First-principles data

Compound & Space group & Case & Theory & Remark & Theoretical gap between filled and empty levels [eV] \\
\hline
ordered In0.5Al0.5P0.5Sb0.5 & P3m1 & - & DFT (r2SCAN) & - & 0.181 \\
B20 RuGe & P2_13 & Li-for-Ru substitution (LiRu), 6.25% Li substitution & DFT (r2SCAN) & - & 0.000 \\
In3NP2 & I-4m2 & - & vdW-DF3-opt2 & - & 0.000 \\
SnZrS2Se2 & Cm & Bi-for-Sn substitution (BiSn) (5-fold site), substituted fraction x = 1/4 & BEEF-vdW & - & 0.000 \\
ordered Sn0.1Si0.9 & Cm & In-for-Si substitution (InSi) (site 4 of 5), substituted fraction x = 1/45 & DFT-PBEsol & - & 0.000 \\
rhombohedral graphite (C) & R-3m & Li substituting for C, 1 in 64 & hybrid DFT (HSE06) & doubtful & 0.067 \\
AlHg2CuSe4 & I-4 & Pb-for-Al substitution (PbAl), substituted fraction x = 1/4 & DFT (r2SCAN) & - & 0.000 \\
CuInSTe & Cc & - & DFT-PBEsol & - & 0.161 \\